Calculations on K<sub>6</sub>Hf<sub>2</sub>TiTe<sub>6</sub>Cl<sub>3</sub> (space group P-31m) with r2SCAN+rVV10 yield a volume of 30.4 Å³ per atom.
Experimentally, HfO2 (phase not stated) has a static permittivity of 25 (bulk value). With PBE0, we obtain for HfO<sub>2</sub> (space group C2/m) a static permittivity of 11.8.